Computed values

Pd4AlGaS6 (space group P1)
functional: r2SCAN
reflectance at 589 nm: 45.09 %
index of refraction at 589 nm: 2.795
extinction coefficient at 589 nm: 2.441
index of refraction at 193 nm: 2.133
extinction coefficient at 193 nm: 1.496

Ba4SnTe3S12 (space group Pm)
functional: HSE06
remark: doubtful: the result may have an error that comes from the set-up or the analysis
reflectance at 589 nm: 32.14 %
index of refraction at 589 nm: 3.589
extinction coefficient at 589 nm: 0.309
index of refraction at 193 nm: 1.947
extinction coefficient at 193 nm: 1.925

KIn2ClBr2 (space group I4/mmm), Sr-on-K substitution (Sr_K), 1 out of 5
functional: PBEsol
reflectance at 589 nm: 18.07 %
index of refraction at 589 nm: 2.427
extinction coefficient at 589 nm: 0.324
index of refraction at 193 nm: 1.435
extinction coefficient at 193 nm: 1.175

Ba2Sr2SnS5 (space group Cm)
functional: PBEsol
remark: doubtful
reflectance at 589 nm: 17.42 %
extinction coefficient at 589 nm: 0.010

Hf2ZrPt3Al3 (space group Amm2)
functional: rMGGAC
remark: doubtful: the cells may differ in a second way, such as a distortion that only some of them made, so their differences needn't come from the stated change
reflectance at 589 nm: 52.87 %
index of refraction at 589 nm: 3.361
extinction coefficient at 589 nm: 3.083
index of refraction at 193 nm: 1.853
extinction coefficient at 193 nm: 2.054

SiC (space group P3m1), Be-on-Si substitution (Be_Si) (site 1 of 5), with 20% beryllium
functional: LDA
reflectance at 589 nm: 31.82 %
index of refraction at 589 nm: 1.312
extinction coefficient at 589 nm: 1.534
index of refraction at 193 nm: 3.416
extinction coefficient at 193 nm: 1.551

FeRuAl6 (space group Pmn2_1)
functional: PBEsol
reflectance at 589 nm: 48.90 %
index of refraction at 589 nm: 4.784
extinction coefficient at 193 nm: 2.662

Ti3Ir2PdZnIn2 (space group Amm2)
functional: LDA
reflectance at 589 nm: 56.75 %
index of refraction at 589 nm: 3.496
extinction coefficient at 589 nm: 3.481
index of refraction at 193 nm: 1.327
extinction coefficient at 193 nm: 2.017

Se8Te3O (space group C2)
functional: rev-vdW-DF2
reflectance at 589 nm: 57.52 %
index of refraction at 589 nm: 4.537
extinction coefficient at 589 nm: 3.472
index of refraction at 193 nm: 1.277
extinction coefficient at 193 nm: 1.248

Ti3Nb3Pt2 (space group R32)
functional: SOGGA
reflectance at 589 nm: 70.97 %
index of refraction at 589 nm: 3.201
extinction coefficient at 589 nm: 5.143
index of refraction at 193 nm: 1.301
extinction coefficient at 193 nm: 2.643

TaNb2B4 (space group Immm)
functional: r2SCAN
reflectance at 589 nm: 50.74 %
index of refraction at 589 nm: 3.034
extinction coefficient at 589 nm: 2.892
index of refraction at 193 nm: 2.086
extinction coefficient at 193 nm: 2.096

TaSn3Te4S2Se2 (space group Pm)
functional: r2SCAN
reflectance at 589 nm: 35.38 %
index of refraction at 589 nm: 3.240
extinction coefficient at 589 nm: 1.441
index of refraction at 193 nm: 1.472
extinction coefficient at 193 nm: 2.315

AlB2-type YB2 (space group P6/mmm), Na-on-Y substitution (Na_Y), 1 out of 8
functional: PBEsol
reflectance at 589 nm: 41.62 %
index of refraction at 589 nm: 2.006
extinction coefficient at 589 nm: 2.170
index of refraction at 193 nm: 2.350
extinction coefficient at 193 nm: 1.468

ZnCdW2Se8 (space group P2)
functional: MS-PBEl
reflectance at 589 nm: 52.55 %
index of refraction at 589 nm: 2.279
extinction coefficient at 589 nm: 2.909
index of refraction at 193 nm: 1.923
extinction coefficient at 193 nm: 1.586

Ca2MgTe3 (space group Immm)
functional: HSE06+BSE
reflectance at 589 nm: 25.22 %
index of refraction at 589 nm: 3.017

Ni7AgAu4In4 (space group P-43m)
functional: r2SCAN
reflectance at 589 nm: 48.06 %
extinction coefficient at 589 nm: 2.621
extinction coefficient at 193 nm: 1.927